Simulation summary

compound; case; theory; remark; impurity segregation energy with respect to the substitutional position in bulk Mo (negative = attractive) [eV]
Sb at the Σ11 (332)[1-10] symmetric tilt grain boundary in bcc Mo; substituting for Mo 1.9 Å from the boundary plane, one solute atom per 0.93 nm²; r2SCAN meta-GGA; this method missed its lab check; -0.43